Calculated properties

Within DFT (LDA), AgNO2 (Imm2) (+2.4% [100] uniaxial strain) is found to have a hole effective mass (harmonic mean over directions) of 1.349 mₑ, an E(ε) − E(0) of 0.478 meV/atom and a stress along the uniaxial loading direction (positive for tension) of 0.478 GPa.
ZnIn2Se4 (Aem2) (+2.4% biaxial strain in the (001) plane, other dimensions held) was studied in SCAN, where its hole effective mass (harmonic mean over directions) equals 0.366 mₑ.
Within DFT-PBE, TaAlCa2O6 (P4/mmm) (remark: doubtful) is found to have a hole effective mass (harmonic mean over directions) of 1.226 mₑ.
Within r2SCAN+D3(BJ), Sn2GeSiO8 (Cmm2) is found to have a hole effective mass (harmonic mean over directions) of 1.514 mₑ.
Mo2SSe2Te (P3m1) was studied in PBE+D3(BJ), where its hole effective mass (harmonic mean over directions) equals 1.000 mₑ.
B3NP2 (P3m1) was studied in GFN1-xTB (tight binding), where its hole effective mass (harmonic mean over directions) equals 0.368 mₑ.
Ti3CaBa2O9 (Cmmm) (sheared by +1.2% between the [001] and [100] axes) was studied in DFT-PBEsol (remark: doubtful), where its hole effective mass (harmonic mean over directions) equals 1.166 mₑ.
Within DFT-PBE, a sheet of CaH4ZnO4 (-0.5% biaxial strain in its plane) (remark: doubtful) is found to have a hole effective mass (harmonic mean over directions) of 1.296 mₑ.
Within DFT-PBE, ZnScInO4 (R3m) (-0.8% (11-20) biaxial strain) is found to have a hole effective mass (harmonic mean over directions) of 1.946 mₑ.
HfO2 (Pbcn) was studied in optB88-vdW (remark: doubtful), where its hole effective mass (harmonic mean over directions) equals 3.263 mₑ.
Within r2SCAN+rVV10, AlSb (F-43m) ((001) biaxial strain, ε∥ = -4.5%, ε⊥ = 0) is found to have a hole effective mass (harmonic mean over directions) of 0.219 mₑ, an E(ε) − E(0) of 52.98 meV/atom and a direction-averaged in-plane stress σip (positive for tension) of -7.086 GPa. In experiments on unstrained AlSb (zincblende, F-43m), the hole mass is 0.4 m_e (300 K).
Within DFT-PBEsol, ZnGeN2 (R-3m) is found to have a hole effective mass (harmonic mean over directions) of 0.623 mₑ, a VRH shear modulus G of 102.5 GPa, an isotropic Young's modulus in the Voigt–Reuss–Hill (VRH) scheme of 265.5 GPa, an elastic constant C11 of 444.5 GPa and an elastic constant C12 of 128.6 GPa.
Within DFT-PBE, Zr2SrBaO6 (Cmcm) (+0.8% (001) biaxial strain) (remark: doubtful) is found to have a hole effective mass (harmonic mean over directions) of 2.129 mₑ.
Within vdW-DF-C09, Al2MgSiO6 (P-6m2) (remark: doubtful) is found to have a hole effective mass (harmonic mean over directions) of 7.518 mₑ.
Ba3ZrTi2O9 (P4mm) (at 15 GPa) was studied in AM05 (remark: doubtful), where its hole effective mass (harmonic mean over directions) equals 1.205 mₑ.
A 2D slab of SnS2 (both in-plane lattice constants changed by +1%) was studied in PBE+D3, where its hole effective mass (harmonic mean over directions) equals 0.452 mₑ.